hydroxylated monoclinic HfO2(001), with 7.6 bridging OH per nm², F atom (bonded to Hf of the surface; F-surface Hf 1.97 Å) of reacted NF3 (split into NO (with O from the slab, on O) and 3 × F (on Hf)), coverage 0.95 per nm² by PBEsol ΔSCF on r2SCAN+rVV10 geometries (remark: its lab check passed, but had no case like this; other products may be lower) => binding energy Eb of the fluorine 1s level with respect to the vacuum level of the surface without adsorbates (calibrated to one measured line) 688.65 eV